According to r2SCAN+rVV10, the reaction MoO2Cl2 → MoO2Cl2 (which only trades Cl with the surface, and is left with no bond to it) on c(2×2)-Cl phase on Cu(100), half a monolayer in the fourfold hollow sites (1.01 nm² cell) (remark: not checked against measurements; a product has no bond to the surface, and might desorb) has a reaction energy before product desorption, relative to the separated reactants of -0.43 eV.
According to r2SCAN+rVV10, MoCl5 adsorbed on a full inhibitor layer of aniline (bound by aniline → C6H6N* + ½ H2; 4.0 per nm²) on Ru(0001) with O adatoms occupying 25% of the hcp hollow sites in a (2×2) array (1.76 nm² cell) (remark: not checked against measurements; the adsorbed precursor is ionized, so this holds only at about one per cell) has an E_ads of the molecule (negative = bound) of -1.67 eV.
According to rev-vdW-DF2//r2SCAN+rVV10, HCl adsorbed on a full inhibitor layer of acetic acid (bound by AcOH + OH* → C2H3O2* + H2O; 0.7 per nm²) on methylated a-SiO2 slab modeling SiOCH, bearing 2.8 Si-CH3 groups and 1.4 OH groups per nm² (1.45 nm² cell) (remark: r2SCAN+rVV10 missed its lab check on layers' densities and losses; one patch of a glass that a learned potential made; the slab may have a lower form) has an E_ads of the molecule (negative = bound) of -0.35 eV.
At the transition-state theory on HSE06-D3(BJ)//r2SCAN+rVV10 level, the reaction CoCp(CO)2 → Co(CO)2* + C5H5* (CoCp(CO)2 = dicarbonyl(cyclopentadienyl)cobalt) on a-HfO2 slab with 6.7 surface OH per nm² (1.19 nm² cell, gas at 10 Pa) (remark: r2SCAN+rVV10 missed its lab check on sticking probabilities; a lower path may exist; one patch of a glass that a learned potential made; the saddle may be that of another motion; with estimated vibrations) shows a log10 of the rate constant from the adsorbed state in s⁻¹ at 250 °C of -7.2.
According to transition-state theory on HSE06-D3(BJ)//r2SCAN+rVV10, the reaction Ru(cymene)(chd·H)* + H2 → Ru(chd·H)(H2)* + cymene (with the co-reactant's H-H bond parted) on amorphous Si3N4 with 4.3 NH2 and 4.3 NH per nm², carrying the product of N-H* + Ru(cymene)(chd) → N-Ru(cymene)(chd·H)* (1.16 nm² cell, gas at 10 Pa) (remark: not checked against measurements; a lower path may exist; crowded by its periodic images; its edge-sharing tetrahedra may be unusually reactive; one patch of a glass that a learned potential made; the reference surface relaxed to a lower form; the saddle covers only part of the step; the slab has a lower form; the surface rearranged as it relaxed; with estimated vibrations) has a log10 of the net rate per site in s⁻¹ at 150 °C, ignoring competing reactions of -6.8, a log10 of the net rate per site in s⁻¹ at 250 °C, ignoring competing reactions of -5.0, a log10 of the net rate per site in s⁻¹ at 350 °C, ignoring competing reactions of -3.7 and a log10 of the net rate per site in s⁻¹ at 450 °C, ignoring competing reactions of -2.9.
At the transition-state theory on rev-vdW-DF2//r2SCAN+rVV10 level, the reaction Ru(PhEt)* + H2 → RuH(PhEt)* + H* (with that H on an atom that held the fragment) on amorphous WO3 with 4.1 OH per nm² (a model of tungsten's native oxide), carrying the product of Ru(PhEt)(Et-chd) → Ru(PhEt)* + Et-chd (1.46 nm² cell, gas at 10 Pa) (remark: not checked against measurements; a lower path may exist; one patch of a glass that a learned potential made; the precursor's own reaction is doubtful) shows a log10(k_−1/s⁻¹) for the reverse step at 250 °C of 9.7.
According to r2SCAN+rVV10, an inhibitor layer of p-toluidine (bound by toluidine → C7H8N* + ½ H2) on clean (100) surface of TiN (1.78 nm² cell, 0.6 molecules per nm²) has a work function Φ of 3.02 eV.
At the transition-state theory on optB88-vdW//r2SCAN+rVV10 level, the reaction aniline → NHPh* + H* (by N-H scission, on the surface's metal atoms) on bare cubic-phase TaN(100) with a distortion (1.54 nm² cell, gas at 10 Pa) (remark: r2SCAN+rVV10 missed its lab check on sticking probabilities; a structure isn't fully relaxed; assumes that the H is carried off; its electronic state is in doubt; the ideal slab's distortion is peculiar to this cell; with estimated vibrations) shows a log10 of the net rate per site in s⁻¹ at 150 °C, ignoring competing reactions of -1.2, a log10 of the net rate per site in s⁻¹ at 250 °C, ignoring competing reactions of 1.7, a log10 of the net rate per site in s⁻¹ at 350 °C, ignoring competing reactions of 3.6 and a log10 of the net rate per site in s⁻¹ at 450 °C, ignoring competing reactions of 4.2.